Computed values

| compound | symmetry | method | remark | energy relative to the composition-weighted average of MgSn2O3 and MgGe2O3 in their C2/m forms [meV atom⁻¹] |
|---|---|---|---|---|
| Mg2SnGe3O6 | Cm, No. 8 | r2SCAN | doubtful: the cell and its end members may not have kept one structure | 15.47 |